DFT results

Within DFT-r2SCAN, BaSrZr2O6 [Pmc21, no. 26] is found to have a calculated minimum direct energy gap of 4.05 eV.
Within DFT-HSE06, β-CsSnI3 is found to have a calculated minimum direct energy gap of 0.83 eV.
Within DFT-HSE06, KSCN [Ima2, no. 46] is found to have a calculated minimum direct energy gap of 5.48 eV.
Within DFT-HSE06, Rb2CuTaS4 [Fddd, no. 70] is found to have a calculated minimum direct energy gap of 3.32 eV.
Within DFT-HSE06, double perovskite LiLa2TaO6 is found to have a calculated minimum direct energy gap of 5.64 eV.
Al(SeH)Se [Pma2, no. 28] was studied in DFT-HSE06, where its calculated minimum direct energy gap equals 4.14 eV.
CaPbBr4 [P21212, no. 18] was studied in DFT-HSE06, where its calculated minimum direct energy gap equals 4.28 eV.
Within DFT-HSE06, SrSc2Se4 [P2/m, no. 10] is found to have a calculated minimum direct energy gap of 1.60 eV.